| formula | symmetry | method | remark | formation energy [eV per atom] | measured |
|---|---|---|---|---|---|
| CsAlH2 | Cmcm | PET-OMat-S (machine-learned potential) | - | -0.21 | - |
| hexagonal silicon phosphide | P6_3mc, hexagonal | rev-vdW-DF2 | - | 0.05 | SiP (Cmc21): formation enthalpy = -61.9 kJ/mol (298 K) |
| In3AlGa2P5Bi | Cm | GGA-PBEsol | - | -0.21 | - |
| tetragonal intermetallic NbPdAl | I4mm, tetragonal | SevenNet-l3i5 (machine-learned potential) | - | -0.50 | - |
| orthorhombic intermetallic Sc2TiPt3 | Immm, orthorhombic | AM05 | doubtful: it includes the strain energy of another functional's geometry | -1.08 | - |
| trigonal MgH2CdO2Cl2 | P3m1, trigonal | HSE | - | -1.52 | - |
| cubic intermetallic Mg2NiZn | Fm-3m, cubic | PET-OMat-S (machine-learned potential) | - | -0.12 | - |
| tetragonal intermetallic TaAg2In | P4mm, tetragonal | HSE | - | 0.13 | - |
| BiMoN3 | Pmc21 | r2SCAN+SOC | - | 0.19 | - |
| rhombohedral In7P2As3Sb2 | R3m, rhombohedral | HSE | - | -0.28 | - |
| rhombohedral NaTlO2 (sodium thallium oxide) | R3m, rhombohedral | SOGGA | - | -1.06 | - |
| CaLaIrCu | P3m1 | HSE | - | -0.40 | - |
| rhombohedral CoIr3Sb4Te4 | R3, rhombohedral | GGA-PBEsol | - | -0.37 | - |
| monoclinic GaAl4P2N3 | C2, monoclinic | SevenNet-l3i5 (machine-learned potential) | - | -0.78 | - |
| rhombohedral CsRbK2ZnAs2 | R3m, rhombohedral | GGA-PBEsol | - | -0.42 | - |
| tetragonal CuYTe2 (copper yttrium telluride) | I-42d, tetragonal | GGA-PBEsol | - | -0.63 | - |
| Ba3CaS4 | Cmmm | vdW-DF-C09 | - | -2.39 | - |
| monoclinic In2AlP3 (indium aluminum phosphide) | Cm, monoclinic | DFT-LDA | doubtful: it includes the strain energy of another functional's geometry | -0.07 | - |
| orthorhombic Hf3ScN (hafnium scandium nitride) | Cmcm, orthorhombic | GGA-PBEsol | - | -0.77 | - |
| MgSnAsSb | R3m | r2SCAN+D3(BJ) | - | -0.30 | - |
| orthorhombic intermetallic Ru2CuAl3 | Cmmm, orthorhombic | PET-OMat-S (machine-learned potential) | - | -0.61 | - |
| tetragonal intermetallic Ti2VCu | P4_2/mmc, tetragonal | r²SCAN | - | -0.02 | - |
| orthorhombic intermetallic MoRh2 | Cmcm, orthorhombic | DFT-LDA | - | -0.28 | - |
| orthorhombic Ag2HgPbSe2Te2 | Fmm2, orthorhombic | vdW-DF3-opt1 | - | -0.04 | - |